Q: What does r²SCAN give for Sc₃NiRh₂In₃ (P6̄2m)?
A: The abs(C_Q) for Ni is 13.2 MHz, the highest Ni NQR frequency is 6.60 MHz, the zz component of the Rh electric-field-gradient tensor in its principal axis system is 9.41 ×10²¹ V/m², the (V_xx − V_yy)/V_zz at the Rh site is 0.00, the zz component of the In electric-field-gradient tensor in its principal axis system is 6.06 ×10²¹ V/m² and the (V_xx − V_yy)/V_zz at the In site is 0.37.

Q: What does r²SCAN give for LuThPt2 (Amm2)?
A: The abs(C_Q) for Th is 388 MHz and the highest Th NQR frequency is 116 MHz.

Task: estimate the r²SCAN result for Ti₈CoGa₂ (Immm).
Answer: abs(C_Q) for Ga 9.86 MHz and highest Ga NQR frequency 5.56 MHz

Q: What does r²SCAN give for Ti₃InN (Cmcm)?
A: The abs(C_Q) for N is 0.466 MHz and the highest N NQR frequency is 0.368 MHz.

Task: estimate the r²SCAN+U+rVV10 result for KAgMnI4 (I-4).
Answer: abs(C_Q) for I 300 MHz and highest I NQR frequency 81.2 MHz

Q: What does r²SCAN give for Li₂CaRuF₈ (Cmmm)?
A: The abs(C_Q) for Ca is 5.38 MHz, the highest Ca NQR frequency is 1.05 MHz, the zz component of the Ru electric-field-gradient tensor in its principal axis system is 13.7 ×10²¹ V/m², the (V_xx − V_yy)/V_zz at the Ru site is 0.15, the abs(C_Q) for Ru is 152 MHz and the highest Ru NQR frequency is 45.5 MHz.

Q: What does r²SCAN give for ScCoSn (P4/nmm)?
A: The abs(C_Q) for Co is 20.1 MHz, the highest Co NQR frequency is 3.96 MHz, the zz component of the Sn electric-field-gradient tensor in its principal axis system is -0.77 ×10²¹ V/m² and the (V_xx − V_yy)/V_zz at the Sn site is 0.56.

Q: What does r²SCAN give for calcium hafnate (CaHfO₃) (R3̄)?
A: The abs(C_Q) for Hf is 802 MHz, the highest Hf NQR frequency is 172 MHz, the zz component of the O electric-field-gradient tensor in its principal axis system is -0.67 ×10²¹ V/m², the (V_xx − V_yy)/V_zz at the O site is 0.43, the abs(C_Q) for O is 0.413 MHz and the highest O NQR frequency is 0.120 MHz.

Task: estimate the r²SCAN result for LaMg2In (P4/mmm).
Answer: abs(C_Q) for Mg 3.16 MHz, highest Mg NQR frequency 0.947 MHz, zz component of the In electric-field-gradient tensor in its principal axis system 10.6 ×10²¹ V/m², (V_xx − V_yy)/V_zz at the In site 0.00, abs(C_Q) for In 198 MHz and highest In NQR frequency 33.0 MHz

Q: What does r²SCAN give for SrCa₂LaCu (P4/mmm)?
A: The abs(C_Q) for Ca is 4.28 MHz, the highest Ca NQR frequency is 0.917 MHz, the zz component of the La electric-field-gradient tensor in its principal axis system is -4.02 ×10²¹ V/m², the (V_xx − V_yy)/V_zz at the La site is 0.00, the abs(C_Q) for La is 20.0 MHz and the highest La NQR frequency is 4.29 MHz.

Q: What does r²SCAN give for La₂CuScSe₅ (Cmc2₁)?
A: The abs(C_Q) for Sc is 12.3 MHz and the highest Sc NQR frequency is 2.58 MHz.

Q: What does r²SCAN give for LiZnRhF₆ (P4₂nm)?
A: The abs(C_Q) for Zn is 5.32 MHz, the highest Zn NQR frequency is 1.58 MHz, the zz component of the Rh electric-field-gradient tensor in its principal axis system is 3.32 ×10²¹ V/m² and the (V_xx − V_yy)/V_zz at the Rh site is 0.20.

Q: What does r²SCAN give for BaIrAuGa₂ (P4/mmm)?
A: The abs(C_Q) for Ga is 103 MHz and the highest Ga NQR frequency is 51.4 MHz.

Q: What does r²SCAN give for SrPd₃B (I4mm)?
A: The abs(C_Q) for B is 0.630 MHz and the highest B NQR frequency is 0.315 MHz.

Q: What does r²SCAN give for Mg4Pd2CuAu (R-3m)?
A: The abs(C_Q) for Cu is 1.06 MHz and the highest Cu NQR frequency is 0.529 MHz.

Q: What does r²SCAN+rVV10 give for LaZrSb (I4/mmm)?
A: The abs(C_Q) for Zr is 4.47 MHz, the highest Zr NQR frequency is 1.20 MHz, the zz component of the Sb electric-field-gradient tensor in its principal axis system is 2.47 ×10²¹ V/m², the (V_xx − V_yy)/V_zz at the Sb site is 0.00, the abs(C_Q) for Sb is 32.5 MHz and the highest Sb NQR frequency is 9.75 MHz.